[r2SCAN+rVV10] Ba2Ag4Sb3As [P-4m2]: absorption cross section per unit volume of a small sphere in water from 400 to 700 nm = 13 μm²/μm³, absorption cross section per unit volume of a small sphere in water from 700 to 1350 nm = 13 μm²/μm³